With HSE, we obtain for Al_Zn-Li_Zn in IGZO (P2/m, no. 10) (Ga and Zn ordered in rows, charge +1, spin 1/2, about C1 symmetry, nucleus: Li with 4 O at 1.92 to 2.04 Å, part of the defect, 2.01 Å from the atom with the most spin) a ⁷Li A-tensor eigenvalue with the smallest absolute value of 2.11 MHz, an A(⁷Li) principal value (middle in magnitude) of -5.30 MHz and a ⁷Li A-tensor eigenvalue with the largest absolute value of -6.25 MHz.
With HSE, we obtain for Fe on Ga's site next to Li on Ga's site in wurtzite GaN (P63mc) (charge 0, spin 5/2, about C1 symmetry, nucleus: Li with 4 N at 1.93 to 2.30 Å, part of the defect, 3.17 Å from the atom with the most spin) (remark: the ground state is unsure; may be spin-contaminated) a ⁷Li A-tensor eigenvalue with the smallest absolute value of -0.07 MHz, an A(⁷Li) principal value (middle in magnitude) of 0.60 MHz and a ⁷Li A-tensor eigenvalue with the largest absolute value of -1.97 MHz.